We ran r²SCAN on a Zn atom (bonded to 5 O; 3.31 Å from the defect) at an O vacancy holding one H (charge +1; as H on metal; the missing O was bonded to 3 In and 1 Zn; nearest metals In at 1.8 Å, In at 2.5 Å, In at 2.8 Å, In at 2.9 Å and Zn at 3.0 Å) in amorphous InGaZnO4 of low density (5.53 g/cm³) (remark: not checked against measurements; a learned potential made the glass; without the cell's charged background, about 0.2 eV higher per unit of positive charge; with the core hole its sign may differ) and found that its initial-state ΔBE(Zn 1s) vs. the Zn mean in the defect-free film is -0.02 eV and its initial-state contribution to the Zn 1s binding energy shift, referenced to the same atom with no defect present is 0.09 eV. We ran GGA-PBEsol on tetragonal (P42/nmc) ZrO2 with Y on 12.5% of the cation sites and compensating vacancies on 3.12% of the O sites, with the dopants filling adjacent cation planes in turn, normal to the polar phase's a axis (stress-free, Zr28Y4O62 cell) (remark: the same calculation in r2SCAN+rVV10 missed its lab check; the polar phase is strongly distorted) and found that its ΔE vs. Pca2_1 is -37.5 meV per formula unit. When the isolated neutral Ti–W diatomic system (lowest electronic state found, head-on collision, by centre-of-mass energy) is calculated with scalar-relativistic r2SCAN (remark: not checked against measurements; r2SCAN's free Ti atom has a configuration that isn't the lowest in CCSD(T); lacks spin-orbit coupling, which matters here), the minimum interatomic separation R_min in a collision at 1 eV is 1.619 angstrom, the minimum interatomic separation R_min in a collision at 3 eV is 1.556 angstrom, the minimum interatomic separation R_min in a collision at 10 eV is 1.432 angstrom, the minimum interatomic separation R_min in a collision at 30 eV is 1.264 angstrom and the minimum interatomic separation R_min in a collision at 100 eV is 1.043 angstrom. We ran r²SCAN on an O atom (bonded to 3 In and 1 Ga; 2.98 Å from the defect) at an O vacancy (charge 0; the missing O was bonded to 1 In and 2 Ga; nearest metals Ga at 1.5 Å, In at 1.7 Å, Ga at 2.9 Å, In at 3.0 Å and Zn at 3.2 Å) in amorphous 4:2:3 indium-gallium-zinc oxide (remark: not checked against measurements; a learned potential made the glass; with the core hole its sign may differ) and found that its initial-state ΔBE(O 1s) vs. the O mean in the defect-free film is 0.23 eV and its initial-state contribution to the O 1s binding energy shift, referenced to the same atom with no defect present is -0.27 eV. We ran transition-state theory on rev-vdW-DF2//r2SCAN+rVV10 on imidazole adsorbed on clean Cu(111) surface (0.88 nm² cell) (remark: this method missed its lab check on desorption) and found that its Arrhenius Ea for molecular desorption at 250 °C is 0.71 eV, its base-10 logarithm of the rate constant for desorption of the intact molecule in s⁻¹ at 150 °C is 8.1, its base-10 logarithm of the rate constant for desorption of the intact molecule in s⁻¹ at 250 °C is 9.7, its base-10 logarithm of the rate constant for desorption of the intact molecule in s⁻¹ at 350 °C is 10.8 and its base-10 logarithm of the rate constant for desorption of the intact molecule in s⁻¹ at 450 °C is 11.5. We ran r2SCAN+rVV10 on the band of the antisymmetric N-H stretch of NH2 bonded to Hf (one mode per cell) at the reacting site after the step N-HfCl3* + NH3 → N-HfCl2(NH2)* + HCl (earlier: HfCl4 binds at N-H and loses Cl as HCl) on β-Si₃N₄(0001) with NH₂ and NH coverages of 6.0 and 6.0 nm⁻² (1.5 nm² cell) (remark: such values missed their lab check in r2SCAN+rVV10; the product may have lower forms) and found that its harmonic vibrational wavenumber ν̃ is 3524 1/cm, its anharmonic wavenumber ν̃_anh (Morse approximation) is 3365 1/cm and its ω_harm (D in place of H) is 2592 1/cm. When gaseous SiF3(acac) (name: (acetylacetonato)trifluorosilane) is calculated with ωB97X-D3(BJ), the smallest F–Si–O valence angle is 84 degrees, the largest F–Si–O bond angle is 180 degrees and the ∠O–Si–O is 89 degrees. When gaseous HfCp2(OMe) (name: bis(cyclopentadienyl)(methoxo)hafnium) is calculated with ωB97M-V//ωB97X-D3(BJ), the change in cation energy upon geometry optimization from the neutral structure is -0.10 eV. When a neutral Ge atom on Si's site in clean strained Si(001)-(2×1), ε∥ = −1.5% (2.29 nm² cell) is calculated with r2SCAN+rVV10, the mean Ge-host bond distance (Ge in the 6th atomic layer) is 2.37 angstrom and the mean length of the Ge atom's bonds to the host (in the ninth atomic layer) is 2.37 Å. We ran r²SCAN on an O atom (bonded to 3 In and 1 Zn; 2.98 Å from the defect) at an O vacancy holding two H (charge 0; as two H on metals; the missing O was bonded to 3 In and 1 Zn; nearest metals In at 2.0 Å, In at 2.5 Å, Zn at 2.5 Å, In at 2.7 Å and In at 2.8 Å) in amorphous In-Ga-Zn oxide (In:Ga:Zn = 5:1:3) (remark: such values missed their lab check; a learned potential made the glass; includes a lasting rearrangement of the glass) and found that its nuclear quadrupole coupling constant C_Q of ¹⁷O is 1.81 MHz and its ηQ is 0.82. We ran HSE06 on r2SCAN+rVV10 geometries on antipolar orthorhombic (Pbca) Hf₀.₅Zr₀.₅O₂ with W on 12.5% of the cation sites and charge-compensating vacancies on 6.25% of the cation sites (stress-free, one quasi-random Zr14Hf12W4O64 cell) (remark: not checked against measurements) and found that its calculated band gap (counting any defect levels) is 3.70 eV. We ran HSE06-D3(BJ)//r2SCAN+rVV10 on methoxo(methyl)bis(methylcyclopentadienyl)hafnium adsorbed on methylated amorphous SiO2 (a model of SiOCH), with 2.8 Si-CH3 and 1.4 OH per nm² (1.45 nm² cell) (remark: not checked against measurements; one patch of a glass that a learned potential made; the slab may have a lower form) and found that its molecular ΔE_ads (negative for binding) is -1.21 eV. We ran ωB97M-V/C-PCM//B3LYP-D4 on the breaking of the Ge-Si bond in a cluster model of SiGe, Ge(SiH₃)(OH)₂-SiH₃, on reaction with F⁻ in the aqueous phase (6 further explicit waters, etchant at 1 mol/L, an alternative to the lowest path found, associative path) (remark: this method missed its lab check; rough, as a constrained structure stands in for a saddle; ωB97M-V's barriers for Ge and SiGe are far above those from measured etch rates) and found that its Gibbs free energy barrier at 25 °C (largest rise from the reactants or any preceding minimum) is 115.9 kJ/mol. When S on Ge's site in diamond-cubic Ge [Fd-3m] (charge +1, 1 unpaired electron) is calculated with GGA-PBEsol (remark: from a small supercell, whose images affect the defect strongly; the host's gap nearly or wholly closes in this functional; sensitive to a small gap between the defect's levels), the on-site IFC of S (softest axis) is 4.1 eV/Å², the intermediate principal on-site spring constant k_mid of sulfur is 4.1 eV/Å² and the largest eigenvalue of the on-site force-constant matrix of S is 5.2 eV/Å². We ran GGA-PBEsol on Mo [Im-3m] (in compression along [111], other stresses relaxed) (remark: past the first instability in r2SCAN) and found that its true stress in compression at 12% strain is 59.7 GPa, its true stress in compression at 14% strain is 76.2 GPa, its true stress in compression at 16% strain is 93.9 GPa, its true stress in compression at 18% strain is 113.9 GPa, its true stress in compression at 20% strain is 140.1 GPa and its true stress in compression at 22% strain is 174.2 GPa. We ran PBEsol ΔSCF on r2SCAN+rVV10 geometries on a surface Ta atom (bonded to 10 Ta, and to O of the adsorbate; level with the adsorbate-free surface's top heavy atom; one of 2 alike) beside reacted H2O (split into OH (on Ta) and H (on Ta)) on bare Ta(110) (coverage 0.81 per nm²) (remark: other products may be lower) and found that its Ta 4f7/2 binding energy (referenced to the Fermi level, calibrated to one measured line) is 22.04 eV and its Ta 4f7/2 binding energy shift relative to the substrate peak is 0.47 eV.